[TASK] ZnGa2Se4 (space group Fd-3m): theoretical Eg = 1.64 eV; vs expt.: ZnGa2Se4 (phase not stated): band gap = 2.2 eV (298 K, approximate)
[HSE06 hybrid DFT] ordered Ta₀.₅Nb₀.₅Pd₃ (space group P-6m2, no. 187), -1% biaxial strain in the (11-20) plane: theoretical Eg = 0.00 eV